BiInS₂ (C2/c, no. 15) was studied in DFT (PBEsol), where its DOS near EF (about ±0.2 eV) equals 0.155 states/eV per atom.

Within BEEF-vdW, Cl₆CsMnY (P-31c, no. 163) (remark: doubtful: it includes the strain energy of another functional's geometry) is found to have a relative energy vs. P312 ordering of -0.045 meV atom⁻¹.